{"formula": "Mo_Si near the a-SiO2/monolayer MoS2 interface", "case": "distance to interface 2 = 5.3 Å, in a-SiO2, O coordination number 4", "xc": "HSE06+D3(BJ)", "remark": "one site in one model; this method missed its lab check", "isotropic Mo-95 hyperfine coupling constant of the atom with the largest spin density, charge state +1 [MHz]": 97.6}